Simulation summary

The reaction Ta-O + CH3OH → Ta-OCH3 + H-O of one molecule with one Ta-O bond in glassy Ta2O5 (at one 1.97 Å bond picked for a low transition state and for a low product, with the attacked Ta bonded to 6 O, and the leaving O to 2 Ta at an angle of 171° to the bond, before the molecule comes) was studied in r2SCAN+rVV10 (remark: a learned potential made the glass), where its atoms-in-molecules (AIM) charge on the Ta undergoing attack equals 2.96 e and its Bader charge on the leaving O atom equals -1.18 e.